- ordered Mg₀.₅Hg₀.₅S₀.₂₅Se₀.₇₅ (R3m, rhombohedral), uniaxial [1-100] strain of +0.75%: GGA-PBEsol (remark: doubtful: the gap is so narrow that the bands may be crossed or inverted) calculated E_g^dir 0.019 eV
- Co₃Si (P6₃/mmc, hexagonal), uniaxial [1-100] strain of +3%: HSE calculated band gap E_g 0.0 eV [measured: unstrained Co3Si (phase not stated): band gap 0 eV (metallic, no gap)]
- Ag₃GeF₇ (R3m, rhombohedral), uniaxial [11-20] strain of -3%: r²SCAN electron band mass 0.47 m_0
- CuAlSiO4 (I-4): GGA-PBEsol V/N 12 Å³/atom